First-principles data

CoCuSnBi (P3m1) / HSEsol / density of states within about 0.4 eV of the Fermi level 0.440 states/eV per atom
Hf5Se4 (I4/m), bromine replacing selenium (Br_Se), 1 in every 12 substituted / r2SCAN+SOC / density of states within about 0.4 eV of the Fermi level 0.440 states/eV per atom
D019 WIr3 (P63/mmc), Ta substituting for W, 25% Ta / PBEsol / density of states within about 0.4 eV of the Fermi level 0.509 states/eV per atom
InAuNi4 (F-43m) / rVV10 (remark: not the ground state; doubtful) / density of states within about 0.4 eV of the Fermi level 1.172 states/eV per atom
InHf4N (P2/m) / AM05 (remark: doubtful: the average over energy may be far from the value at the Fermi level itself, and can even change the other way) / density of states within about 0.4 eV of the Fermi level 0.614 states/eV per atom
Y6As2Sb3Bi (P-1), Sn substituting for Sb (site 2 of 2), 1 in 12 / PBEsol / density of states within about 0.4 eV of the Fermi level 0.218 states/eV per atom
Al3NiRhRu (P4mm), cadmium replacing aluminum (Cd_Al) (next to 6 Al, 4 Ni and 4 Ru), 1 in every 12 substituted / LDA / density of states within about 0.4 eV of the Fermi level 0.365 states/eV per atom
Cu2SrO3 (Cmmm), fluorine replacing oxygen (F_O) (3-fold site), doped with 8.33% fluorine / r2SCAN / density of states within about 0.4 eV of the Fermi level 0.300 states/eV per atom
ScY4S5 (I4/mmm), neutral vacant sulfur site (Va_S) (next to 6 Y), periodic cell with 50 atoms / r2SCAN+SOC / density of states within about 0.4 eV of the Fermi level 0.471 states/eV per atom
Pd14CrTe (P4/mmm) / r2SCAN+rVV10 / density of states within about 0.4 eV of the Fermi level 1.158 states/eV per atom / spin polarisation near the Fermi level 21.07 % / largest spin moment on one atom 3.475 μB
FeLaSi3 (I4mm), neutral interstitial iron (Fe_i), periodic cell with 25 atoms / r2SCAN (remark: doubtful: the average over energy may be far from the value at the Fermi level itself, and can even change the other way) / density of states within about 0.4 eV of the Fermi level 0.465 states/eV per atom
SnInAu (P4_2/mmc), aluminum replacing tin (Al_Sn), 1 in every 8 substituted / HSE12s / density of states within about 0.4 eV of the Fermi level 0.319 states/eV per atom
Ga2Pd8Ge (Immm), neutral vacant palladium site (Va_Pd) (next to 2 Ga, 2 Ge and 7 Pd), periodic cell with 33 atoms / HSE06 / density of states within about 0.4 eV of the Fermi level 0.278 states/eV per atom
PbGe2Se3 (Cmcm) / optPBE-vdW / density of states within about 0.4 eV of the Fermi level 0.171 states/eV per atom
Ta3B4 (Immm), O substituting for B (9-fold site), 1 in 20 / PBEsol / density of states within about 0.4 eV of the Fermi level 0.268 states/eV per atom
AuNiMn4N2 (P-6m2), palladium replacing nickel (Pd_Ni), 1 in every 4 substituted / r2SCAN / density of states within about 0.4 eV of the Fermi level 0.551 states/eV per atom / spin polarisation near the Fermi level -4.75 % / net spin moment of the cell 54.13 μB / largest spin moment on one atom 3.351 μB
TaGeTe4, two-dimensional (2D) nanosheet / LDA / density of states within about 0.4 eV of the Fermi level 0.388 states/eV per atom
Cu4CsS3 (P4/mmm), nickel replacing copper (Ni_Cu), 1 in every 16 substituted / HSE06 / density of states within about 0.4 eV of the Fermi level 0.303 states/eV per atom / spin polarisation near the Fermi level 17.31 % / net spin moment of the cell 0.465 μB / largest spin moment on one atom 1.470 μB
TaPt2S2Se4 (P3m1) / r2SCAN+D3(BJ) / density of states within about 0.4 eV of the Fermi level 0.236 states/eV per atom
AgMo5 (C2/m), neutral vacant molybdenum site (Va_Mo) (site 2 of 3), periodic cell with 36 atoms / r2SCAN / density of states within about 0.4 eV of the Fermi level 0.679 states/eV per atom
Mo2As3P (P1) / LDA / density of states within about 0.4 eV of the Fermi level 0.253 states/eV per atom
ZrTi2AgN (P4/mmm), neutral Ti-on-Ag antisite, 30-atom cell / PBEsol / density of states within about 0.4 eV of the Fermi level 0.843 states/eV per atom
PdPtHfSc (F-43m), neutral vacant scandium site (Va_Sc), periodic cell with 32 atoms / r2SCAN / density of states within about 0.4 eV of the Fermi level 0.647 states/eV per atom
Mn4TiHf (F-43m), neutral manganese-on-hafnium antisite (Mn_Hf), periodic cell with 24 atoms / r2SCAN (remark: doubtful: two programs disagree under PBEsol) / density of states within about 0.4 eV of the Fermi level 0.810 states/eV per atom / net spin moment of the cell 20.97 μB / largest spin moment on one atom 3.515 μB
diplatinum silicide (Pt2Si) (I4/mmm), lithium replacing platinum (Li_Pt), 1 in every 32 substituted / vdW-DF2 / density of states within about 0.4 eV of the Fermi level 0.312 states/eV per atom
Al12NbZr3 (P4mm), germanium replacing aluminum (Ge_Al) (site 2 of 8), 1 in every 24 substituted / HSE06 / density of states within about 0.4 eV of the Fermi level 0.260 states/eV per atom
Ta5BGe3 (P6_3/mcm), neutral vacant tantalum site (Va_Ta) (17-fold site), periodic cell with 36 atoms / HSE03 / density of states within about 0.4 eV of the Fermi level 0.354 states/eV per atom
B2 cobalt aluminide, vanadium replacing cobalt, 1 in every 16 substituted / PBEsol / density of states within about 0.4 eV of the Fermi level 0.492 states/eV per atom / spin polarisation near the Fermi level 7.90 % / net spin moment of the cell 3.356 μB / largest spin moment on one atom 1.769 μB
Hf4MoC5 (R-3m), neutral C vacancy (site 2 of 3), 30-atom cell / HSE06 / density of states within about 0.4 eV of the Fermi level 0.225 states/eV per atom
Ga2Co3Y (P6/mmm), titanium replacing yttrium (Ti_Y) (6-fold site), 1 in every 6 substituted / r2SCAN (remark: doubtful) / density of states within about 0.4 eV of the Fermi level 0.623 states/eV per atom / spin polarisation near the Fermi level -28.52 % / net spin moment of the cell 20.6 μB / largest spin moment on one atom 1.892 μB
Ni7Ti (Fm-3m) / HISS (remark: doubtful: the cells may be in different spin or electronic states, so their differences needn't come from the stated change) / density of states within about 0.4 eV of the Fermi level 0.271 states/eV per atom / spin polarisation near the Fermi level 8.95 %
NiNa2KO2 (I4/mmm), neutral vacant potassium site (Va_K), periodic cell with 30 atoms / r2SCAN+rVV10 (remark: doubtful: the average over energy may be far from the value at the Fermi level itself, and can even change the other way) / density of states within about 0.4 eV of the Fermi level 0.279 states/eV per atom / spin polarisation near the Fermi level -98.77 %